PET-MAD-S 1.6 (machine-learned potential) gives thallium replacing indium in Al4InIr5 in P4/mmm (on 1 of 4 sublattice sites) a ΔE_sub of 1.59 eV. TM gives sulfur replacing bromine in PdSe6Br2 in P-1 (on 1 of 6 sublattice sites) (remark: doubtful: it includes the strain energy of another functional's geometry) a ΔE_sub of 1.08 eV. HSE06 predicts that Pb substituting for In in Y3Ru2In in P4/mmm (1 in 4) has a ΔE_sub of 0.02 eV. PET-OMAD-S (machine-learned potential) gives Nb substituting for Al in Ti3Al in P63/mmc (1 in 6) a ΔE_sub of 1.52 eV. HSE06 predicts that In substituting for Cd in CdZn2S3 in Imm2 (1 in 5) has a ΔE_sub of 1.61 eV. optB88-vdW gives iodine replacing selenium (site 1 of 8) in MoWTa2Se8 in P3m1 (on 1 of 24 sublattice sites) (remark: doubtful: it includes the strain energy of another functional's geometry) a ΔE_sub of 0.20 eV. r2SCAN gives copper replacing palladium in Ni3PdPtFe3 in P4mm (on 1 of 4 sublattice sites) a ΔE_sub of 0.54 eV. r2SCAN predicts that Se substituting for Br (site 1 of 2) in Sc4BBr3Cl2 in P-1 (1 in 9) has a ΔE_sub of 0.13 eV. MACE-MPA-0 (machine-learned potential) gives carbon replacing oxygen in spinel magnesium orthogermanate (on 1 of 32 sublattice sites) a ΔE_sub of 7.92 eV. r2SCAN gives S substituting for As (next to 4 Ga) in Ga5Al3N6As2 in P3m1 (1 in 6) a ΔE_sub of -2.33 eV. MACE-MPA-0 (machine-learned potential) predicts that carbon replacing phosphorus in Cu3Mg2P in P6_3/mmc (on 1 of 6 sublattice sites) has a ΔE_sub of 3.64 eV. r2SCAN+rVV10 gives Fe substituting for Sn in CaSnO3 in Pnma (1 in 8) (remark: doubtful: it includes the strain energy of another functional's geometry) a ΔE_sub of 2.02 eV.